When hexagonal Mg4IrPtSi2 (#187) is calculated with r²SCAN+SOC, the volume per atom is 16.7 A^3/atom.
When hexagonal BaGeSi (#187) is calculated with GGA-PBEsol, the volume per atom is 25.8 A^3/atom.
When rhombohedral PbSnSSe (#160) (under biaxial strain of -1% in the (0001) plane) is calculated with GGA-PBEsol, the volume per atom is 25.7 A^3/atom.
We ran OFR2 on orthorhombic NbMo2 (#63) and found that its volume per atom is 16.1 A^3/atom.
When monoclinic NaHSe (#11) is calculated with HSE, the volume per atom is 19.7 A^3/atom.
We ran LDA on Sc3In2YN6 (P2/m) and found that its volume per atom is 11.8 A^3/atom.
We ran r²SCAN on CdZn5S4Se2 (P3m1) and found that its volume per atom is 21.5 A^3/atom.
When LaRu2In2B (P4/mmm) is calculated with GGA-PBEsol, the volume per atom is 18.3 A^3/atom.
When orthorhombic CaYAgSe3 (#63) is calculated with GGA-PBEsol, the volume per atom is 23.5 A^3/atom.
When MnZnP2O7 (C2) is calculated with HISS, the volume per atom is 11.0 A^3/atom.
We ran MS-B86bl on GaAlNP (P3m1) (at 3 GPa) and found that its volume per atom is 15.4 A^3/atom.
When cubic Mo3Rh (#223) is calculated with OFR2, the volume per atom is 15.0 A^3/atom.
When tetragonal Pt3Ni2Au (#123) (at a pressure of 10 GPa) is calculated with HISS (remark: doubtful), the volume per atom is 13.9 A^3/atom.
When tetragonal MgCd2S3 (#119) (under uniaxial strain of +1.5% in the [001] direction) is calculated with GGA-PBEsol, the volume per atom is 24.1 A^3/atom.
When orthorhombic BaPtAu4 (#65) (at a pressure of 4 GPa) is calculated with LDA, the volume per atom is 19.9 A^3/atom.
When L12 CrPd3 (#221) (under uniaxial strain of -0.5% in the [001] direction) is calculated with PET-OMat-S (machine-learned potential), the volume per atom is 14.8 A^3/atom.
When hexagonal PtIr2Cu3 (#187) (under biaxial strain of +2.25% in the (0001) plane) is calculated with HSE, the volume per atom is 13.8 A^3/atom.
When cubic ZrNiCuIn (#216) is calculated with PET-OMat-S (machine-learned potential), the volume per atom is 16.1 A^3/atom.
When trigonal Mo3IrRuAl3 (#156) is calculated with BLYP, the volume per atom is 16.5 A^3/atom.
We ran vdW-DF2 on monoclinic YHTe2 (#11) and found that its volume per atom is 32.7 A^3/atom.
We ran HSE on monoclinic VH4O2Cl2 (#12) (remark: not the ground state) and found that its volume per atom is 13.6 A^3/atom.
When tetragonal BiSeO (#139) (at a pressure of 2 GPa) is calculated with GGA-PBEsol, the volume per atom is 19.8 A^3/atom.
We ran r²SCAN+rVV10 on trigonal TlSnGaF6 (#143) and found that its volume per atom is 15.4 A^3/atom.
We ran PBEsol+D3(BJ) on rhombohedral Bi2S2Se (#160) and found that its volume per atom is 24.9 A^3/atom.